CrCu2ZnN (space group P4/mmm)
functional: AM05
cell volume per atom: 11.2 Å³/atom